Relaxed structures from a DFT study of Mg on Si's site at the perfect screw dislocation in SiC (F-43m)

They can include metastable forms and reference structures, such as a clean host or a free molecule. Learned potentials proposed many of the starting structures, and made any amorphous part.

The defect in the dipole's cell (C288MgSi287, charge -1, net moment 1 μB), relaxed in r2SCAN:
576
Lattice="16.3671 -15.1168 1.5399 15.8743 15.1168 -1.5401 0 0 12.3218" pbc="T T T"
Si 23.154 7.878 -0.739
C 10.642 7.187 -0.574
C 21.361 7.279 -0.587
Si 10.643 5.306 -0.523
Si 12.425 7.829 -0.467
Si 19.55 10.427 -0.456
C 14.237 4.705 -0.386
C 19.584 4.76 -0.442
Si 16.013 5.356 -0.38
C 16.002 7.242 -0.411
Si 17.781 7.891 -0.439
C 12.424 9.707 -0.437
C 17.771 9.779 -0.395
Si 14.194 10.365 -0.363
Si 14.265 2.82 -0.277
C 14.177 12.247 -0.248
Si 15.933 12.91 -0.216
C 10.924 -0.391 0.048
Si 31.323 0.301 0.031
C 15.879 14.795 -0.018
Si 4.419 0.37 0.073
C 19.775 -2.809 0.299
Si 10.878 -2.279 0.298
C 4.372 2.25 0.302
Si 21.556 -2.16 0.354
Si 27.644 2.802 0.392
C 9.128 -2.986 0.527
Si 6.145 2.869 0.505
Si 9.095 -4.813 0.608
C 25.864 2.326 0.559
C 6.143 4.755 0.582
C 23.406 -5.342 0.656
Si 24.067 5.364 0.718
C 7.284 -5.354 0.848
Si 7.938 5.341 0.812
C 7.944 7.229 0.765
C 24.062 7.251 0.752
Si 25.195 -4.722 0.891
C 22.261 4.792 0.925
Si 9.738 7.834 0.918
C 25.176 -2.78 0.955
Si 22.263 2.93 0.995
Si 20.465 7.909 0.99
C 20.461 9.801 1.039
Si 5.42 -2.134 1.149
C 8.27 -0.459 1.124
C 9.805 2.144 1.073
C 11.553 4.682 1.062
Si 13.334 5.324 1.129
Si 18.688 5.383 1.108
C 13.325 7.208 1.091
C 18.681 7.27 1.084
Si 15.102 7.859 1.129
Si 11.527 10.341 1.09
C 3.65 -2.798 1.206
Si 26.979 -2.198 1.226
C 20.495 2.254 1.205
Si 11.576 2.795 1.174
C 16.911 4.735 1.168
C 15.093 9.743 1.168
Si 16.865 10.397 1.172
C 15.166 2.192 1.299
Si 16.934 2.849 1.274
C 16.839 12.283 1.288
Si 20.501 0.364 1.437
C 18.761 -0.291 1.522
Si 9.948 0.267 1.462
Si 15.228 0.307 1.503
C 13.475 -0.35 1.553
C 26.963 -0.399 1.634
C 5.316 -0.254 1.581
Si 1.747 0.339 1.556
Si 28.656 0.274 1.6
Si 13.521 -2.235 1.745
C 15.401 -12.926 1.765
Si 17.165 -12.27 1.781
C 17.088 -2.832 1.762
Si 18.856 -2.174 1.773
C 28.607 2.173 1.848
Si 3.471 2.875 1.845
C 17.152 -10.381 1.885
Si 13.574 -9.785 1.931
Si 18.927 -9.735 1.943
Si 15.347 -7.254 1.924
C 15.34 -5.366 1.883
Si 17.114 -4.719 1.878
C 11.757 -2.885 1.853
C 11.804 -10.409 2.006
C 13.572 -7.894 1.963
C 18.926 -7.846 1.966
C 20.709 -5.316 2.009
Si 11.766 -4.769 1.962
C 22.513 -2.791 2.035
Si 8.18 -2.246 2.014
Si 9.985 -7.277 2.133
Si 20.71 -7.206 2.06
C 9.986 -5.398 2.128
Si 22.504 -4.691 2.134
Si 6.996 0.446 2.108
C 7.052 2.309 2.098
Si 24.998 2.863 2.131
C 24.965 4.751 2.215
Si 23.156 7.89 2.345
C 8.858 4.696 2.425
C 26.109 -5.403 2.452
Si 6.377 -4.69 2.45
C 6.385 -2.789 2.544
Si 23.147 0.457 2.474
C 23.179 2.318 2.488
Si 8.858 2.805 2.492
Si 21.366 5.398 2.504
C 10.638 7.203 2.505
C 21.363 7.283 2.498
Si 24.316 -2.228 2.554
C 19.584 4.763 2.64
Si 10.645 5.315 2.556
Si 12.424 7.831 2.613
Si 17.78 7.888 2.641
C 12.419 9.71 2.644
Si 19.549 10.421 2.624
C 27.891 -2.911 2.741
Si 19.599 2.877 2.742
C 14.234 4.698 2.694
Si 16.011 5.352 2.7
C 16.002 7.238 2.668
C 17.771 9.775 2.684
Si 14.192 10.366 2.718
Si 2.727 -2.175 2.813
C 12.482 2.159 2.777
C 17.831 2.226 2.833
Si 14.257 2.812 2.803
C 14.172 12.25 2.836
Si 29.644 -2.234 2.852
Si 15.932 12.911 2.869
C 21.455 -0.251 2.995
Si 12.536 0.278 3.042
Si 17.877 0.34 3.029
C 10.732 -0.374 3.133
C 2.63 -0.292 3.064
C 16.129 -0.321 3.07
C 29.63 -0.349 3.072
Si 26.11 0.267 3.145
Si 31.357 0.307 3.103
Si 4.363 0.361 3.146
C 15.879 14.796 3.077
C 18.074 -12.891 3.298
Si 14.494 -12.3 3.343
C 14.423 -2.863 3.301
Si 16.186 -2.206 3.266
C 14.481 -10.406 3.445
Si 16.253 -9.761 3.435
C 18.019 -5.336 3.445
Si 14.442 -4.749 3.415
C 19.776 -2.796 3.379
Si 10.835 -2.249 3.378
Si 21.552 -2.134 3.431
C 4.37 2.251 3.383
Si 27.693 2.8 3.443
C 19.827 -10.357 3.49
C 16.248 -7.871 3.464
Si 12.672 -7.278 3.521
Si 18.026 -7.226 3.49
C 12.669 -5.393 3.488
Si 19.801 -4.69 3.503
C 24.408 -0.45 3.461
Si 10.89 -9.79 3.59
Si 21.606 -9.726 3.627
C 10.891 -7.907 3.63
C 21.608 -7.845 3.633
C 9.046 -2.814 3.604
C 25.92 2.163 3.56
Si 6.134 2.924 3.596
C 23.408 -5.363 3.737
Si 9.065 -4.737 3.686
C 6.138 4.783 3.67
Si 23.401 -7.245 3.789
Si 24.058 5.366 3.797
C 7.944 7.229 3.848
C 24.057 7.253 3.837
C 7.279 -5.335 3.931
Si 7.941 5.345 3.894
Si 25.221 -4.811 3.971
C 25.255 -2.984 4.04
C 22.263 4.765 4.011
Si 9.739 7.827 4.016
Si 22.271 2.875 4.077
C 11.547 4.67 4.142
Si 20.46 7.908 4.072
C 20.453 9.794 4.122
Si 5.422 -2.155 4.228
C 9.785 2.116 4.176
C 16.909 4.734 4.249
Si 13.331 5.317 4.209
Si 18.685 5.382 4.189
C 13.324 7.201 4.169
C 18.678 7.268 4.165
Si 15.102 7.856 4.208
C 15.095 9.741 4.246
Si 11.522 10.335 4.176
C 3.65 -2.808 4.285
Si 27.01 -2.271 4.284
C 20.494 2.251 4.284
Si 11.566 2.779 4.261
Si 16.868 10.397 4.251
C 15.165 2.192 4.377
Si 16.931 2.848 4.353
C 16.844 12.283 4.368
Si 20.544 0.369 4.502
C 13.472 -0.354 4.601
C 27.046 -0.387 4.587
C 5.258 -0.289 4.638
C 18.78 -0.285 4.595
Si 15.222 0.305 4.565
Si 6.977 0.418 4.625
Si 9.901 0.242 4.72
Si 1.752 0.339 4.653
Si 28.743 0.277 4.651
C 15.415 -12.92 4.843
C 17.088 -2.83 4.844
Si 13.516 -2.239 4.814
Si 17.175 -12.267 4.861
C 11.751 -2.892 4.911
Si 18.856 -2.169 4.854
C 28.621 2.166 4.917
Si 3.471 2.875 4.93
C 17.156 -10.379 4.966
Si 13.576 -9.788 5.011
Si 18.929 -9.736 5.023
C 13.57 -7.898 5.046
C 18.925 -7.849 5.047
Si 15.347 -7.255 5.005
C 15.339 -5.367 4.966
Si 11.763 -4.774 5.03
Si 17.115 -4.718 4.96
C 11.799 -10.422 5.086
Si 20.707 -7.216 5.139
C 20.701 -5.329 5.087
C 22.489 -2.825 5.091
C 24.38 -0.467 5.135
Si 9.981 -7.279 5.196
C 9.982 -5.399 5.179
Si 22.491 -4.712 5.206
C 7.041 2.24 5.157
Si 24.968 2.802 5.194
Si 8.174 -2.297 5.272
C 24.965 4.704 5.265
Si 23.152 7.88 5.427
Si 6.366 -4.704 5.541
Si 24.299 -2.299 5.456
C 8.849 4.687 5.504
C 26.107 -5.414 5.562
C 6.366 -2.816 5.648
C 8.263 -0.468 5.61
C 23.158 2.252 5.587
Si 8.838 2.796 5.571
Si 10.643 5.301 5.637
Si 21.361 5.399 5.575
C 10.643 7.181 5.584
C 21.359 7.28 5.575
C 19.581 4.76 5.72
Si 12.426 7.822 5.691
Si 17.78 7.89 5.723
C 12.425 9.699 5.716
Si 19.55 10.426 5.706
C 27.877 -2.903 5.833
Si 19.596 2.874 5.819
C 14.237 4.703 5.776
Si 16.012 5.355 5.781
C 16.002 7.24 5.75
C 17.771 9.778 5.766
Si 14.194 10.36 5.796
Si 2.733 -2.17 5.894
Si 29.638 -2.242 5.94
C 12.499 2.162 5.859
C 17.827 2.224 5.913
Si 14.264 2.819 5.884
C 14.176 12.243 5.911
Si 15.934 12.907 5.946
Si 26.022 0.242 6.042
C 16.112 -0.321 6.146
C 21.367 -0.296 6.091
Si 12.618 0.278 6.12
Si 17.869 0.338 6.098
Si 23.086 0.427 6.099
C 15.879 14.792 6.149
C 10.923 -0.391 6.21
C 29.595 -0.359 6.169
C 2.663 -0.286 6.152
Si 31.34 0.302 6.196
Si 4.421 0.369 6.236
Si 16.177 -2.207 6.345
C 18.074 -12.891 6.382
Si 14.506 -12.298 6.42
C 14.411 -2.861 6.381
C 14.482 -10.408 6.525
Si 16.254 -9.762 6.515
C 16.246 -7.874 6.545
C 18.015 -5.343 6.526
Si 14.435 -4.749 6.495
C 19.768 -2.813 6.459
Si 10.877 -2.279 6.459
Si 21.541 -2.162 6.507
C 4.371 2.249 6.465
Si 27.68 2.777 6.51
C 19.827 -10.357 6.573
Si 12.665 -7.281 6.601
Si 18.024 -7.23 6.57
C 12.658 -5.392 6.568
Si 19.795 -4.7 6.583
C 25.896 2.121 6.604
Si 10.884 -9.801 6.665
Si 21.605 -9.721 6.718
C 10.879 -7.907 6.709
C 21.607 -7.841 6.718
C 9.128 -2.986 6.689
Si 6.144 2.867 6.667
C 6.141 4.752 6.743
C 23.4 -5.354 6.816
Si 9.094 -4.813 6.77
Si 23.402 -7.243 6.871
Si 24.064 5.347 6.87
C 7.941 7.221 6.926
C 24.063 7.238 6.912
C 7.282 -5.353 7.013
Si 7.936 5.335 6.973
Si 25.19 -4.755 7.051
C 25.17 -2.84 7.112
Si 22.259 2.928 7.149
C 22.257 4.789 7.084
Si 9.738 7.819 7.079
C 9.804 2.144 7.235
C 11.552 4.681 7.224
C 18.68 7.27 7.246
Si 20.463 7.909 7.152
C 20.46 9.801 7.2
Si 11.523 10.326 7.238
Si 5.42 -2.134 7.312
C 8.27 -0.458 7.285
Si 11.576 2.794 7.336
C 16.91 4.734 7.33
Si 13.333 5.324 7.29
Si 18.687 5.382 7.269
C 13.323 7.207 7.253
Si 15.101 7.858 7.291
C 15.091 9.742 7.329
Si 16.864 10.396 7.333
C 3.65 -2.799 7.369
Si 26.959 -2.26 7.363
C 20.491 2.249 7.363
Si 16.933 2.848 7.436
C 15.166 2.191 7.461
C 16.837 12.281 7.45
C 26.835 -0.385 7.613
Si 9.948 0.267 7.623
Si 20.477 0.355 7.588
C 13.474 -0.352 7.715
C 5.317 -0.254 7.744
C 18.743 -0.296 7.68
Si 1.747 0.337 7.721
Si 15.227 0.306 7.665
Si 28.64 0.269 7.727
C 15.407 -12.925 7.927
Si 17.171 -12.27 7.944
C 17.082 -2.836 7.922
Si 13.52 -2.237 7.907
Si 18.847 -2.179 7.933
C 17.152 -10.382 8.047
C 15.335 -5.372 8.044
Si 17.11 -4.723 8.039
C 11.756 -2.887 8.015
C 28.589 2.155 7.997
Si 3.468 2.873 8.008
Si 13.57 -9.798 8.089
Si 18.926 -9.737 8.105
C 13.565 -7.906 8.124
C 18.923 -7.85 8.128
Si 15.343 -7.261 8.084
Si 11.764 -4.773 8.123
C 11.788 -10.441 8.16
Si 20.705 -7.213 8.221
C 20.701 -5.325 8.169
C 22.496 -2.81 8.185
Si 8.18 -2.246 8.175
Si 9.983 -7.285 8.294
C 9.985 -5.404 8.29
Si 22.493 -4.707 8.292
Si 6.996 0.445 8.271
C 7.051 2.309 8.26
Si 24.981 2.796 8.292
C 24.976 4.696 8.342
Si 23.155 7.887 8.501
C 26.107 -5.427 8.61
Si 6.376 -4.689 8.612
Si 23.09 0.454 8.561
C 23.168 2.311 8.648
C 8.858 4.695 8.588
C 6.385 -2.788 8.707
Si 24.298 -2.284 8.678
Si 8.858 2.804 8.654
Si 10.645 5.314 8.719
Si 21.364 5.397 8.664
C 10.637 7.201 8.669
C 21.362 7.282 8.658
C 19.583 4.761 8.801
C 16.001 7.238 8.83
Si 12.422 7.834 8.775
Si 17.779 7.888 8.803
C 12.413 9.715 8.804
C 17.77 9.774 8.846
Si 19.548 10.421 8.786
C 27.881 -2.927 8.875
C 12.482 2.159 8.939
Si 19.6 2.875 8.903
C 14.233 4.699 8.856
Si 16.01 5.352 8.862
Si 14.187 10.367 8.878
Si 2.725 -2.176 8.975
Si 29.632 -2.244 9.007
C 17.832 2.225 8.995
Si 14.257 2.813 8.966
C 14.163 12.25 8.992
Si 15.924 12.91 9.028
C 21.427 -0.261 9.146
C 29.585 -0.359 9.212
C 2.628 -0.294 9.227
C 16.128 -0.323 9.233
Si 12.536 0.278 9.204
Si 17.874 0.338 9.193
C 15.862 14.794 9.23
C 10.732 -0.375 9.295
Si 26.052 0.227 9.297
Si 31.33 0.301 9.258
Si 4.361 0.36 9.308
Si 16.184 -2.209 9.428
C 18.07 -12.893 9.462
Si 14.488 -12.309 9.502
C 14.421 -2.867 9.463
C 19.767 -2.804 9.537
Si 10.835 -2.251 9.539
C 24.334 -0.506 9.502
C 4.369 2.25 9.545
C 14.471 -10.416 9.606
Si 16.247 -9.767 9.596
C 16.242 -7.877 9.625
C 12.666 -5.4 9.649
C 18.014 -5.341 9.606
Si 14.439 -4.753 9.576
Si 21.54 -2.144 9.583
Si 27.675 2.777 9.612
C 19.824 -10.361 9.652
Si 10.89 -9.812 9.748
Si 12.667 -7.288 9.682
Si 18.021 -7.231 9.651
Si 19.794 -4.697 9.664
C 25.904 2.122 9.725
Si 21.604 -9.731 9.788
C 10.887 -7.924 9.789
C 21.603 -7.852 9.794
Si 9.065 -4.739 9.846
C 9.046 -2.815 9.764
Si 6.133 2.923 9.758
C 6.137 4.783 9.831
Si 23.396 -7.256 9.949
C 23.399 -5.378 9.895
Si 24.058 5.354 9.946
C 7.943 7.23 10.01
C 24.059 7.244 9.984
C 7.278 -5.337 10.09
Si 25.214 -4.837 10.125
Si 7.94 5.345 10.056
C 25.241 -3.02 10.174
Si 22.274 2.876 10.239
C 22.263 4.763 10.167
Si 9.738 7.831 10.181
Si 20.46 7.907 10.232
C 9.785 2.117 10.337
C 11.547 4.672 10.304
Si 18.686 5.381 10.35
C 13.323 7.206 10.331
C 18.679 7.268 10.326
C 20.453 9.793 10.282
Si 11.519 10.343 10.345
C 3.649 -2.809 10.447
Si 27.002 -2.311 10.427
Si 5.421 -2.155 10.389
C 20.498 2.249 10.444
Si 11.566 2.78 10.423
C 16.91 4.734 10.41
Si 13.33 5.32 10.37
Si 15.101 7.858 10.37
C 15.092 9.744 10.407
Si 16.866 10.398 10.412
C 15.166 2.191 10.539
Si 16.933 2.848 10.515
C 16.841 12.285 10.526
C 27.031 -0.505 10.607
Si 15.224 0.305 10.728
Si 20.548 0.368 10.662
C 13.473 -0.354 10.763
C 5.258 -0.289 10.8
C 18.785 -0.287 10.761
Si 28.672 0.242 10.82
Si 1.741 0.337 10.811
Si 6.978 0.419 10.787
Si 9.901 0.242 10.881
C 15.396 -12.928 11.007
Si 17.162 -12.273 11.024
C 17.089 -2.832 11.006
Si 13.516 -2.24 10.975
Si 18.858 -2.172 11.016
C 24.161 -0.563 11.032
C 17.149 -10.385 11.127
C 15.337 -5.37 11.127
Si 17.113 -4.72 11.122
C 11.752 -2.893 11.071
C 28.579 2.144 11.094
Si 3.468 2.874 11.09
C 11.789 -10.439 11.248
Si 13.568 -9.798 11.175
Si 18.924 -9.74 11.185
C 13.565 -7.905 11.207
C 18.92 -7.854 11.208
Si 15.343 -7.26 11.167
C 20.695 -5.337 11.247
Si 11.763 -4.776 11.191
Si 20.702 -7.221 11.299
C 9.982 -5.403 11.337
C 22.471 -2.847 11.25
C 7.041 2.241 11.318
Si 9.981 -7.285 11.355
Si 22.484 -4.726 11.366
Si 8.174 -2.298 11.432
Si 24.967 2.831 11.421
C 24.96 4.731 11.417
Si 24.296 -2.331 11.582
C 26.104 -5.409 11.726
Si 6.366 -4.705 11.7
Si 8.838 2.798 11.732
C 8.85 4.69 11.666
Si 21.364 5.398 11.736
C 6.367 -2.817 11.808
C 8.263 -0.468 11.77
C 23.158 2.266 11.751
C 27.871 -2.902 12.003
C 12.5 2.163 12.02
Si 19.6 2.874 11.981
Si 2.73 -2.17 12.053
Si 29.628 -2.24 12.102
C 17.831 2.225 12.074
Si 23.123 0.441 12.213
C 29.579 -0.361 12.327
C 2.659 -0.286 12.309
C 16.117 -0.32 12.309
C 21.394 -0.29 12.261
Si 12.619 0.278 12.281
Si 17.876 0.339 12.263
Mg 25.962 0.283 12.289
C 18.068 -12.892 12.542
C 14.413 -2.86 12.542
Si 16.18 -2.206 12.507
Si 14.476 -12.313 12.59
C 14.473 -10.417 12.688
C 19.826 -10.357 12.733
Si 16.247 -9.768 12.677
C 16.245 -7.877 12.706
Si 18.023 -7.231 12.731
C 12.66 -5.389 12.729
C 18.017 -5.342 12.687
Si 14.436 -4.747 12.657
Si 19.798 -4.698 12.744
Si 10.885 -9.796 12.834
Si 12.666 -7.278 12.764
Si 21.605 -9.719 12.879
C 10.881 -7.901 12.869
C 21.609 -7.837 12.879
Si 23.405 -7.235 13.033
